With r2SCAN, we obtain for Ta₂MoTc (#225) a formation energy per atom of -0.4 eV/atom.
Calculations on Hg₂B₅O₉Cl·H₂O (#1) with PBEsol yield a formation energy per atom of -1.8 eV/atom.
Calculations on Rb₂Pd₂TlBi (#6) with PBEsol yield a formation energy per atom of -0.3 eV/atom.
With r2SCAN+D4, we obtain for SbO₂F (#15) a formation energy per atom of -1.7 eV/atom.
Calculations on KGaAl (#129) with r2SCAN yield a formation energy per atom of -0.1 eV/atom.
With r2SCAN+rVV10, we obtain for Rb₂NiCl₆ (#139) a formation energy per atom of -1.4 eV/atom.
With r2SCAN+rVV10, we obtain for TlLu(SO₄)₂ (#12) a formation energy per atom of -2.1 eV/atom.
With r2SCAN, we obtain for Ba2TiSnO6 (Fm-3m) a formation energy per atom of -2.9 eV/atom.